Simulation summary

DFT-PBEsol gives AlBN2 [R3m] (-3% biaxial strain in the (11-20) plane) an εzz (z normal to the (11-20) plane) of 2.124 %.